First-principles data

KBaTa2Si6O18 [P312]
functional: r²SCAN
computed band gap: 0.3 eV

GeS2 [R-3m]
functional: r2SCAN+rVV10
shear modulus: 12 GPa
Young's modulus: 31 GPa
expt.: GeS2 (amorphous): shear modulus = 8.9 GPa, Young's modulus = 20 GPa